Simulation summary

PBEsol predicts that PbGe<sub>5</sub>Si<sub>2</sub> (space group #25) has a density of electronic states g(E) within roughly 0.2 eV on either side of the Fermi level of 0.041 states/eV per atom, a polycrystalline shear modulus in the Voigt-Reuss-Hill approximation of 41.35 GPa, a Young's modulus (Voigt–Reuss–Hill average) of 102.0 GPa, a ν (Hill average) of 0.234, a longitudinal acoustic velocity (polycrystalline average) of 4.677 km/s and a transverse acoustic velocity v<sub>T</sub> in polycrystalline form of 2.757 km/s.

rVV10 gives fluorite-type strontium dichloride (space group #225) (under uniaxial strain of -2.4% in the [110] direction, other dimensions fixed) a lowest optical phonon frequency at Γ (imaginary shown as negative) of 147.7 cm-1.

optB88-vdW predicts that Rb<sub>4</sub>HIBr<sub>2</sub> (space group #10) (remark: doubtful) has an electron band mass of 1.06 m₀.

HSE06+D3 predicts that BTe (space group Fmm2) has a density ρ of 5.506 g/cc, an average nearest-neighbour interatomic distance of 1.998 Å, a unit cell dimension a of 3.528 Å, a cell length b of 15.50 Å, a cell parameter along the c axis of 6.106 Å and an average distance from the Te site to its 3 nearest neighbors of 2.286 Å.